Ca2PtAl3 (space group P63/mmc, hexagonal); r²SCAN; lattice parameter a 5.593 Å; c 8.743 Å
Y2RhGa3 (space group P63/mmc), (10-10) surface, 9.4 Å film; vdW-DF-C09; average DOS within approximately ±0.2 eV of the Fermi level 0.507 states/eV per atom
In2Ga3AsSb4(11-20) slab (space group R3m, rhombohedral), d_slab = 6.6 Å; LDA; theoretical E_gap 0.24 eV
Y4RuIr2(0001) slab (space group R-3m, rhombohedral), d_slab = 15.5 Å; r²SCAN; avg. NN distance rNN 2.877 Å; slab thickness between the outermost nuclei 13.56 Å; minimum nearest-neighbour distance 2.818 Å